| Crystal | Space group | System | Theory | Result |
|---|---|---|---|---|
| Zn5MgSeTe5 | P1 | gallium-for-zinc substitution (site 1 of 5), site fraction 1/10 | PET-OMat-S (machine-learned potential) | substitution energy 0.89 eV |
| Al3CoRh2 | P4/mmm | (1 0 1) slab, 11.1-Å-thick slab | vdW-DF2 | work function 4.27 eV |